Computed values

gas-phase conversion of PtF5I to PtF4I2 via protonolysis by HI with release of HF; ωB97X-D3(BJ); entropy of the transition state of step 2 in the 2-step triplet path relative to the isolated reactants at 298 K and 1 bar -128.5 J/(mol K); zero-point contribution to the transition-state enthalpy relative to the separated reactants, triplet path, step 2 of 2 10.8 kJ/mol